Calculated properties

r2SCAN run on substitutional P on the Ti site in amorphous Ru50Ti50, site-averaged (remark: not checked against measurements; a learned potential made the glass; only 1 site gave a value) finished: substitution energy with bulk P and bulk Ti as reference states = -0.62 eV
r²SCAN+rVV10 on rescaled rev-vdW-DF2 geometries run on single Pd-for-Ti substitution 1.3 Å deep in the Si-terminated C49-TiSi2(021) slab, a shortest, c intermediate, b longest axis, Pd relaxes off-site (remark: the same calculation in rev-vdW-DF2 missed its lab check on pure metals; the real surface would probably be partly covered by its own adatoms) finished: substitution energy of Pd for Ti relative to bulk Pd and bulk Ti = 1.61 eV, impurity segregation energy, E(this site) − E(same site type 4.5 Å deep) = -1.06 eV
BEEF-vdW on rescaled rev-vdW-DF2 geometries run on single Ag-for-Si substitution 3.4 Å under the mixed Si–Ti termination of TiSi(210), unit-cell axes b < c < a (remark: the same calculation in rev-vdW-DF2 missed its lab check on pure metals) finished: substitution energy of Ag for Si relative to bulk Ag and bulk Si = 2.86 eV, impurity segregation energy, E(this site) − E(same site type 5.0 Å deep) = 0.13 eV
rev-vdW-DF2 run on Ti substituting for one Co atom in the top layer of Co/Si-terminated CoSi2(110) (remark: this method missed its lab check on pure metals) finished: E_sub (Ti from Ti(s), Co to FM Co(s)) = 0.29 eV
RPBE on r²SCAN geometries run on substitutional La on the Ta site in amorphous Ta4N, site-averaged (remark: not checked against measurements; a learned potential made the glass) finished: substitution energy with bulk La and bulk Ta as reference states = 2.28 eV
r²SCAN+rVV10 on rescaled rev-vdW-DF2 geometries run on Ta in place of one Al atom 2.1 Å below the Al/Ru-terminated RuAl(110) surface (remark: the same calculation in rev-vdW-DF2 missed its lab check on pure metals; the slab may have a lower magnetic state) finished: substitution energy of Ta for Al relative to bulk Ta and bulk Al = -0.57 eV, impurity segregation energy, E(this site) − E(same site type 4.2 Å deep) = -0.05 eV
BEEF-vdW on rescaled rev-vdW-DF2 geometries run on ferromagnetic Co(0001) surface with one top-plane Co atom replaced by H, H off-centre in the vacancy, vacancy formation energy included (remark: the same calculation in rev-vdW-DF2 missed its lab check on pure metals; metastable, as the impurity lies lower away from the site) finished: defect formation energy of substitutional H at Co site, referenced to gaseous ½ H2 and ferromagnetic elemental Co = 1.02 eV, impurity segregation energy, E(this site) − E(same site type 4.0 Å deep) = -0.99 eV
PBEsol on r²SCAN geometries run on substitutional Sb on the Ta site in amorphous Cu50Ta50, site-averaged (remark: not checked against measurements; a learned potential made the glass; only 2 sites gave a value) finished: substitution energy with bulk Sb and bulk Ta as reference states = 0.06 eV